compound  symmetry  case  functional  remark  result
gas-phase dissociative ionization e⁻ + SiCpCl → SiCp + Cl⁺ + 2 e⁻  -  -  CCSD(T)//ωB97X-D3(BJ)  not checked against measurements  E_th (thermochemical, 0 K) 17.38 eV
Be  P63/mmc  coherent twin boundary with (10-11) as the twin plane  r2SCAN meta-GGA  not checked against measurements  fault energy per unit area 460 mJ/m²
the reaction Ta(NH)Cl5* → TaCl5* + NH* on N-terminated ε-TaN(10-11)  -  -  rev-vdW-DF2  this method puts whole depositions too far uphill  reaction energy relative to isolated adsorbed species, without coadsorbate interactions -1.20 eV
CF3COOH adsorbed on amorphous SiO2 with 2.1 OSiMe3 and 2.1 OH per nm²  -  coverage 0.69 per nm², reacted: C3H4O2F3 (with CH3 from the surface, on Si)  HSE06-D3//r2SCAN+rVV10  not checked against measurements; one small patch, and a learned potential made the glass; the surface is metastable, as it has a lower form; other products may be lower  reactive chemisorption energy, gas-phase reference (negative = exothermic) -1.61 eV
CH3(ads) layer on Mo2N(001) (β phase, Mo/N-term.)  -  surface cell area 1.08 nm²  r2SCAN+rVV10//rev-vdW-DF2  not checked against measurements; the surface itself rearranges; at best metastable in rev-vdW-DF2; lies above a mixture of thinner and denser layers in rev-vdW-DF2  mean adsorption energy per adsorbate at 12.0 per nm² (negative values mean binding) -1.23 eV
am-InGaZnO4  -  O atom (neighbours Ga at 1.82 Å (which has 4 O), Zn at 1.97 Å (3 O), In at 2.09 Å (5 O); 2.41 Å from the defect) at an O vacancy (charge 0; the missing O was bonded to 1 In, 1 Ga and 1 Zn; nearest metals Zn at 1.7 Å, Ga at 1.7 Å, In at 2.5 Å, Ga at 2.6 Å and In at 2.9 Å)  r2SCAN with a full core hole  such values missed their lab check; a learned potential made the glass; includes a lasting rearrangement of the glass  change in oxygen K-edge X-ray absorption onset energy from that of the same atom without the defect -0.32 eV; O K-edge XAS centroid shift vs. the same atom in the defect-free structure 0.23 eV
*CH3CH + *O → *CH2CH + *OH on W(110)  -  -  optB88-vdW//rev-vdW-DF2  not checked against measurements  reaction energy relative to isolated adsorbed species, without coadsorbate interactions 0.52 eV
gas-phase dissociative electron attachment e⁻ + SnH(OMe) → Sn(OMe)⁻ + H  -  -  B2GP-PLYP-D3(BJ)//ωB97X-D3(BJ)  not checked against measurements  E_th (thermochemical, 0 K) 1.71 eV